PBEsol on HSE06 geometries gives the B_Si–Ga_Si complex in 4H-carborundum (4H polytype, charge -1, spin 1/2, on the hexagonal site of Si and the hexagonal site of Si, about C1 symmetry, nucleus: C with 1 B at 1.67 Å, 2 Si at 1.89 Å and 1 Ga at 2.15 Å, with the most spin) an isotropic HFCC for ¹³C of 23.3 MHz, a dipolar ¹³C hyperfine coupling constant T (A∥ = a_iso + 2T) of 24.7 MHz and an atomic spin population (Voronoi partitioning) of 0.261 electrons.
PBEsol on HSE06 geometries gives Se on C's site in C (space group Fd-3m) (charge +1, spin 1/2, about Cs symmetry, nucleus: C with 3 C at 1.50 to 1.53 Å and 1 Se at 1.79 Å, 1.79 Å from the atom with the most spin) an isotropic HFCC for ¹³C of 56.5 MHz, a dipolar ¹³C hyperfine coupling constant T (A∥ = a_iso + 2T) of 11.2 MHz and an atomic spin population (Voronoi partitioning) of 0.097 electrons.